{"compound": "Al2SiSe", "space_group": "I-42d", "method": "HSE06+SOC", "σ_aa/τ at zero doping and T = 900 K [×10¹⁸ per Ω m s]": 0.00024, "undoped electrical conductivity over relaxation time along the c axis at 900 K [×10¹⁸ per Ω m s]": 0.00022}